First-principles data

the reactant complex of the gas-phase abstraction RhH(CO)4 + CF3 → Rh(CO)4 + CHF3 (doublet) was studied in PBE0-D3(BJ)//ωB97X-D3(BJ) (remark: not checked against measurements), where its enthalpy relative to the separated reactants at 298 K equals -1.3 kJ/mol.
the product complex of the gas-phase reaction Hf(CH3O)(MeCp)2(CH3) + SiH(NH2)3 → HfH(CH3O)(MeCp)(CH3) + Si(NH2)3(cyclo[C(CH3)CHCHCHCH]) (singlet; second reactant: a molecular model of a hydride on nitride; surface modeled: silicon nitride) was studied in PW6B95-D3(BJ)//ωB97X-D3(BJ) (remark: not checked against measurements), where its enthalpy relative to the separated reactants at 298 K equals 83.4 kJ/mol.
Within ωB97M-V//ωB97X-D3(BJ), a reaction intermediate of TaHF4 + BH3 → TaH2F3 + BH2F (ligand exchange, gas phase) (on the singlet surface, new bonds made with the old ones still present) (remark: not checked against measurements) is found to have an enthalpy relative to the separated reactants at 298 K of -58.0 kJ/mol.
the reactant complex of the gas-phase abstraction Al(CH3)3 + F → Al(CH2)(CH3)2 + HF (doublet) was studied in PBE0-D3(BJ)//ωB97X-D3(BJ) (remark: not checked against measurements), where its enthalpy relative to the separated reactants at 298 K equals -344.8 kJ/mol.
Within ωB97M-V//ωB97X-D3(BJ), the product complex of the gas-phase ligand exchange AlH2F + SiH4 → AlH3 + SiH3F (singlet) (remark: not checked against measurements) is found to have an enthalpy relative to the separated reactants at 298 K of 22.7 kJ/mol.
the product complex of the gas-phase protolysis Cu(hfac)(cod) + HI → Cu(cod)I + Hhfac (singlet; Hhfac: hexafluoroacetylacetone (enol), cod: 1,5-cyclooctadiene, hfac: hexafluoroacetylacetonate) was studied in r²SCAN-D4//ωB97X-D3(BJ) (remark: not checked against measurements), where its enthalpy relative to the separated reactants at 298 K equals -36.1 kJ/mol.
the reactant-side complex (gas-phase oxidative addition, RhCl(CO)2 + PH3 → RhH(PH2)Cl(CO)2) (2S+1 = 1) was studied in PW6B95-D3(BJ)//ωB97X-D3(BJ) (remark: not checked against measurements), where its enthalpy relative to the separated reactants at 298 K equals -139.3 kJ/mol.
Within ωB97M-V//ωB97X-D3(BJ), the product complex of the gas-phase protolysis MoH2(EtCp)2 + N2H4 → MoH2(NH2NH)(EtCp) + EtCpH (singlet; EtCpH: 1-ethylcyclopentadiene) (remark: not checked against measurements) is found to have an enthalpy relative to the separated reactants at 298 K of 94.7 kJ/mol.